DFT results

Calculations on Os on Al's site in wurtzite AlN [P63mc] (charge +2, spin 1/2, about Cs symmetry, nucleus: Al with 4 N at 1.86 to 1.95 Å, 3.24 Å from the atom with the most spin, mean of 2 alike) with DFT-HSE06 (remark: the isotropic part lacks core polarization) yield a principal ²⁷Al hyperfine value (smallest in size) of 7.74 MHz, a principal ²⁷Al hyperfine value (middle in size) of 8.11 MHz and a principal ²⁷Al hyperfine value (largest in size) of 11.9 MHz.